DFT results

DFT-r2SCAN predicts that the (010) facet of SrSb$_2$ [P2$_1$/m] (film 10.8 angstroms in thickness) has a surface formation energy of 0.61 J/m².

GAM gives the (11-20) surface of Cd3Zn2S2Te3 [R3m] (8.5 Å film) (remark: doubtful: it includes the strain energy of another functional's geometry) a surface formation energy of 0.08 J/m².

DFT-PBEsol predicts that the (100) facet of LaRu$_2$Si$_2$N [I4/mmm] (film 10.2 angstroms in thickness) has a surface formation energy of 2.09 J/m².

DFT-HSE06 predicts that the (010) surface of Ti2VSi2Ge [Cmmm] (12.8 Å film) (remark: doubtful: it includes the strain energy of another functional's geometry) has a surface formation energy of 1.11 J/m².

DFT-PBEsol gives the (110) facet of FeCoPt [I4mm] (film 9.5 angstroms in thickness) a surface formation energy of 2.52 J/m².

WC gives the (11$\bar{2}$0) facet of KVSe$_2$ [P6$_3$/mmc] (film 8.7 angstroms in thickness) (remark: doubtful: it includes the strain energy of another functional's geometry) a surface formation energy of 0.59 J/m².

vdW-DF2 predicts that the (110) facet of La$_2$Ti$_2$O$_7$ [C2/m] (film 5.8 angstroms in thickness) (remark: doubtful: it includes the strain energy of another functional's geometry) has a surface formation energy of 0.86 J/m².

DFT-PBEsol predicts that the (11$\bar{2}$0) facet of Ge$_6$SiC [R3m] (film 5.7 angstroms in thickness) has a surface formation energy of 0.73 J/m².